| crystal | symmetry | case | method | E_surf [J m⁻²] |
|---|---|---|---|---|
| Mn17Fe12(110) | I-43m, No. 217 | - | r2SCAN meta-GGA | 1.7 |
| Zr3Ni2Ge3 | Cmcm | (041) surface, no spin | r2SCAN meta-GGA | 1.8 |